| crystal | space group | theory | result |
|---|---|---|---|
| Ba5La3S8 | R-3m, No. 166 | r2SCAN+rVV10 | states at the Fermi level 0.36 per eV per atom |
| Y3ScS4 | Cmmm, No. 65 | r²SCAN | field gradient Vzz (Sc) 0.09 ×10²¹ V/m²; field gradient's asymmetry (Sc) 0.64; quadrupole coupling size (Sc) 0.471 MHz; highest NQR line (Sc) 0.097 MHz |
| HfPd2Zn | Fm-3m, No. 225 | r²SCAN | states at the Fermi level per eV per atom of its element (Hf 5d) 0.92; states at the Fermi level per eV per atom of its element (Pd 4d) 0.22; states at the Fermi level per eV per atom of its element (Zn 3d) 0.008 |
| Pd2Pt2P | Ccc2, No. 37 | r²SCAN | unscreened plasma energy of free electrons 3.22 eV; least unscreened plasma energy over polarisations 2.50 eV; lowest plasmon 22.46 eV; plasmonic quality −ε1/ε2 at 633 nm 0.28; sunlight absorbed by an opaque piece 40 %; daylight through a 10 nm film 26 % |
| Sr2Cu3InGa4 | P-4m2, No. 115 | r²SCAN | mean Bader basin volume (Sr) 18.6 Å³; mean Bader basin volume (Cu) 18.6 Å³; mean Bader basin volume (In) 23.4 Å³; mean Bader basin volume (Ga) 20.6 Å³ |
| Mn2Au | I4/mmm, No. 139 | r²SCAN | resistivity times mean free path along worst axis 70.0 ×10⁻¹⁶ Ω m² |
| AgMnPuO6 | P-31c, No. 163 | r²SCAN | electron mass (in the ab plane) 7.0 m_e |
| La3Pd12Al | P4/mmm, No. 123 | r²SCAN | bulk modulus 128 GPa |
| Mn | Cmcm | r²SCAN | colour CIELAB (L*) 72; colour CIELAB (a*) -4; colour CIELAB (b*) 2; colour CIELAB (C*) 5 |
| CaPdSi2 | Cmcm, No. 63 | r²SCAN | mean Bader basin volume (Ca) 13.4 Å³; mean Bader basin volume (Pd) 22.0 Å³; mean Bader basin volume (Si) 19.4 Å³ |
| Ag8Au3 | C2/m, No. 12 | r²SCAN | absorption of a small sphere in water (400 to 700 nm) 47 μm²/μm³; absorption of a small sphere in water (700 to 1350 nm) 0.69 μm²/μm³ |
| SrYAuTe3 | P2_1/m, No. 11 | r2SCAN+rVV10 | field gradient Vzz (Sr) -2.67 ×10²¹ V/m²; field gradient's asymmetry (Sr) 0.82; quadrupole coupling size (Sr) 19.7 MHz; highest NQR line (Sr) 3.09 MHz; field gradient Vzz (Y) -1.74 ×10²¹ V/m²; field gradient's asymmetry (Y) 0.73 |